Q: What does WC give for the neutral P_Al defect in NiAs-type AlP (space group P6_3/mmc, #194) (72-atom cell)?
A: The DOS within ~0.4 eV of EF is 0.193 states/eV per atom.